Au₃GaIn₂ [C2/c]; r²SCAN; colour parameter L* 93; a* 0.00; b* 1; colour coordinate C* (CIELAB) 1
LaCr4N4 [I4/m]; r²SCAN; colour parameter L* 73; a* 0.00; b* 6; colour coordinate C* (CIELAB) 6
AlAu₄In₂Sn₃ [P3m1]; r²SCAN; colour parameter L* 90; a* -1; b* 2; colour coordinate C* (CIELAB) 2
Ag₂InMg [P6₃/mmc]; r²SCAN; colour parameter L* 84; a* 0.00; b* -3; colour coordinate C* (CIELAB) 3
Ru₃Ta₂Ti [P4/mmm]; r²SCAN; colour parameter L* 77; a* 0.00; b* -5; colour coordinate C* (CIELAB) 5
HfIn₂Zr₉ [P4/mmm]; r²SCAN; colour parameter L* 80; a* 1; b* 3; colour coordinate C* (CIELAB) 3
Mg₅SrZn₂ [Immm]; r²SCAN; colour parameter L* 88; a* 1; b* -1; colour coordinate C* (CIELAB) 1
Au₃La₂RhZn₄ [P4̄m2]; r²SCAN; colour parameter L* 79; a* 4; b* -4; colour coordinate C* (CIELAB) 6
La₃Ni₂Sn₄ [C2/m]; r²SCAN; colour parameter L* 75; a* 0.00; b* 3; colour coordinate C* (CIELAB) 3
Au₆BaZn₁₂ [R3̄m]; r²SCAN; colour parameter L* 86; a* -1; b* 1; colour coordinate C* (CIELAB) 1
SrAuIn2 [Cmcm]; r²SCAN; colour parameter L* 81; a* -2; b* -3; colour coordinate C* (CIELAB) 4
SbZr₈ [I4/mmm]; r²SCAN; colour parameter L* 80; a* 1; b* 3; colour coordinate C* (CIELAB) 3